First-principles data

CCHCHCHCCHCHC* → CCHCHCCCHCHC* + H* on Pt(111) / optB88-vdW//rev-vdW-DF2 (remark: not checked against measurements) / reaction energy relative to isolated adsorbed species, without coadsorbate interactions -0.03 eV